First-principles data

(101) surface of α-cristobalite SiO2 with 4.9 Q³ silanols/nm², band of the rock of CH3 bonded to Si (mixed with the antisymmetric Si-C stretch of CH3 bonded to Si; the 2nd highest in wavenumber of 3 such; 2 modes per cell) at the reacting site before the step O-SiMe3* + ZnEt2 → O-ZnEt* + SiMe3Et (earlier: SiMe3(NMe2) binds at O-H and loses NMe2 as HNMe2), slab model with a cell area of 1.6 nm² by r2SCAN+rVV10 (remark: such values missed their lab check in r2SCAN+rVV10) -> harmonic band position averaged over modes with intensities as weights 763 cm-1, harmonic freq. (deuterated, H → D) 621 cm-1